Computed values

Compound; Space group; Case; Functional; Surface energy γ [J/m^2]
Ag2S3; Fdd2; (131) surface; r2SCAN; 0.24